First-principles data

MnNiAs (P-62m, #189) | r²SCAN | cell volume per atom 13.7 Å^3/atom
KYHgTe3 (Cmcm, #63) | HSE | calculated electronic band gap 1.64 eV
NaCl-type ScO | r²SCAN | net magnetic moment μ 0.00 Bohr magnetons per atom
Co2Ir5Zn (P-6m2, #187) | r²SCAN | shear modulus of elasticity 151 GPa | Young's modulus E 386 GPa
LuScAl2O6 (P21/m, #11) | HSE | calculated minimum direct band gap 6.93 eV | density ρ 6.39 g/cm³ | energy relative to the most stable decomposition products 40 meV/atom
B2 CoAl (Pm-3m, #221) | r²SCAN | mean formation energy of a set of vacancies 1.71 eV
RbBa7Sc4Nb4O24 (P-4m2, #115) | r²SCAN | ΔEf -3.30 eV per atom
Yb2MgMnCo4Ni (Imma) | r²SCAN | cell volume per atom 14.9 Å^3/atom
Ni2SnO4 (Fd-3m) | r²SCAN+U | shear modulus of elasticity 60 GPa | Young's modulus E 162 GPa
MgRe2N4 (Cmm2, #35) | r²SCAN | cell volume per atom 10.9 Å^3/atom
NaLi2Ni2O4 (C2/m, #12) | r²SCAN+U | density ρ 3.88 g/cm³ | energy relative to the most stable decomposition products 83 meV/atom
TeSO6 (P-1, #2) | r²SCAN | ΔEf -1.02 eV per atom
TlSr2NbO6 (P21/c) | r²SCAN | bulk modulus B 143 GPa
Be3Ge2SiAs6 (Fdd2) | HSE | calculated minimum direct band gap 1.66 eV | calculated E_gap with SO coupling 1.31 eV
CsScZr2N4 (P63/mmc, #194) | r²SCAN+rVV10 | ΔEf -1.69 eV per atom
Sr5Ge2 (C2/c, #15), (311) surface | r²SCAN | surface energy γ 0.56 J m⁻²